First-principles data

Within DFT (r2SCAN), Ga₂BeMn₄Ti (space group R3m) is found to have a density of 6.29 g/cm3, a cohesive energy of 3.53 eV/atom and a DOS at the Fermi level of 0.76 per eV per atom.